Q: What does PET-OMAD-S (machine-learned potential) give for LuMoO4Br (P-1)?
A: The wavenumber of the lowest-lying optical phonon at the Brillouin zone centre (negative if imaginary) is 48.58 1/cm.